At the HSE06 level, trigonal BaSr$_{2}$Ti$_{3}$O$_{9}$ (P$\bar{3}$m1) shows a theoretical band gap of 3.21 eV.
According to EAM (force field), trigonal TiTa$_{3}$Co$_{8}$ (P3m1) (remark: without LO-TO splitting) has a highest zone-center phonon frequency of 407 cm⁻¹.
At the r2SCAN level, Al2PAs (R3m) shows a theoretical smallest direct gap of 2.623 eV.
According to PBE, cubic Ga (I$\bar{4}$3d) (+3% uniaxial strain along [110], other dimensions held) has a density of states within about 0.2 eV of the Fermi level of 0.452 states/eV per atom and a uniaxial stress, positive in tension of 2.001 GPa.